RbICl2 (space group No. 62)
functional: r²SCAN+rVV10
volumetric mass density: 3.64 g/cc
E_compound − E_competing phases: -38 meV/atom
cohesive energy: 2.56 eV/atom

Ir3ZnGa2 (space group P4/mmm)
functional: r2SCAN meta-GGA
volumetric mass density: 15.78 g/cc
E_compound − E_competing phases: 7 meV/atom
cohesive energy: 5.16 eV/atom
density of states at the Fermi energy: 0.171 per eV per atom

1T-Sc2CCl2
functional: r²SCAN+rVV10
volumetric mass density: 3.18 g/cc
cohesive energy: 5.63 eV/atom

LiSi(HF2)F4 (space group No. 15)
functional: r²SCAN+rVV10
volumetric mass density: 2.39 g/cc
cohesive energy: 4.56 eV/atom

AcMo2Tc2Ge2 (space group No. 65)
functional: DFT (PBE)
volumetric mass density: 9.28 g/cc
E_compound − E_competing phases: 37 meV/atom
cohesive energy: 5.62 eV/atom
density of states at the Fermi energy: 0.68 per eV per atom

1T-SnSe2
functional: r²SCAN+rVV10
volumetric mass density: 5.82 g/cc
E_compound − E_competing phases: -67 meV/atom
cohesive energy: 3.40 eV/atom
measured: density 6.01 g/cm³ (trigonal), cohesive energy 3.03 eV per atom (heats of formation)

RbLiPdAs2 (space group No. 63)
functional: r2SCAN meta-GGA
volumetric mass density: 4.90 g/cc
E_compound − E_competing phases: 42 meV/atom
cohesive energy: 3.02 eV/atom

Ti3Re3BeSi2 (space group P-62m)
functional: DFT (PBE)
volumetric mass density: 10.17 g/cc
E_compound − E_competing phases: 6 meV/atom
cohesive energy: 6.41 eV/atom
density of states at the Fermi energy: 0.58 per eV per atom

Ga3Po2Br5 (space group P1)
functional: r²SCAN+rVV10
volumetric mass density: 5.12 g/cc
E_compound − E_competing phases: 60 meV/atom
cohesive energy: 2.79 eV/atom

Tl4Sn2SiO3(PO4)2 (space group P21)
functional: r²SCAN+rVV10
volumetric mass density: 6.17 g/cc
cohesive energy: 4.89 eV/atom

Li2UMo2O10 (space group No. 2)
functional: r2SCAN meta-GGA
volumetric mass density: 4.40 g/cc
E_compound − E_competing phases: -2 meV/atom
cohesive energy: 5.73 eV/atom

defect wurtzite C2HN3
functional: r2SCAN meta-GGA
volumetric mass density: 3.22 g/cc
E_compound − E_competing phases: 336 meV/atom
cohesive energy: 5.07 eV/atom

Ir4SnB2 (space group No. 140)
functional: r2SCAN meta-GGA
volumetric mass density: 15.22 g/cc
E_compound − E_competing phases: 215 meV/atom
cohesive energy: 6.35 eV/atom
density of states at the Fermi energy: 0.46 per eV per atom

CdZn5 (space group P-6m2)
functional: DFT (PBEsol)
volumetric mass density: 7.92 g/cc
density of states at the Fermi energy: 0.24 per eV per atom

GdWH8 (space group No. 107)
functional: r2SCAN meta-GGA
volumetric mass density: 6.70 g/cc
cohesive energy: 3.24 eV/atom

Nb4Fe4Si7 (space group No. 139)
functional: r2SCAN meta-GGA
volumetric mass density: 6.63 g/cc
E_compound − E_competing phases: -25 meV/atom
cohesive energy: 5.67 eV/atom
density of states at the Fermi energy: 0.50 per eV per atom

LiP2 (space group No. 12)
functional: r2SCAN meta-GGA
volumetric mass density: 2.08 g/cc
E_compound − E_competing phases: 76 meV/atom
cohesive energy: 3.18 eV/atom

Mg4GeTe5 (space group No. 82)
functional: r²SCAN+rVV10
volumetric mass density: 3.92 g/cc
cohesive energy: 3.13 eV/atom

RbAuZn2 (space group No. 166)
functional: DFT-LDA
volumetric mass density: 6.78 g/cc
density of states at the Fermi energy: 0.30 per eV per atom

Os2Au3Al3 (space group P4/mmm)
functional: r2SCAN meta-GGA
volumetric mass density: 14.49 g/cc
E_compound − E_competing phases: -10 meV/atom
cohesive energy: 5.04 eV/atom
density of states at the Fermi energy: 0.36 per eV per atom

sulphotsumoite (Bi3Te2S)
functional: r²SCAN+rVV10
volumetric mass density: 7.83 g/cc
E_compound − E_competing phases: 52 meV/atom
cohesive energy: 2.85 eV/atom
density of states at the Fermi energy: 0.03 per eV per atom
measured: density 8.13 g/cm³ (sulphotsumoite, calculated from cell, X-ray)

cubic Laves phase CaAl2
functional: DFT (PBEsol)
volumetric mass density: 2.49 g/cc
density of states at the Fermi energy: 0.45 per eV per atom
measured: density 2.405 g/cm³ (X-ray density)

MgTi4N5 (space group No. 71)
functional: r2SCAN meta-GGA
volumetric mass density: 4.99 g/cc
E_compound − E_competing phases: 7 meV/atom
cohesive energy: 6.24 eV/atom
density of states at the Fermi energy: 0.30 per eV per atom

Li4Ag2Te3 (space group No. 164)
functional: DFT (PBEsol)
volumetric mass density: 5.11 g/cc